| Compound | Theory | Remark | Work of separation to the crystal's plain, relaxed faces [J/m²] | Work of cleaving the perfect crystal on the boundary's planes [J/m²] |
|---|---|---|---|---|
| (42$\bar{6}$1) twin boundary of WC-structured TaN | DFT (r2SCAN) | not checked against measurements | 3.67 | 6.66 |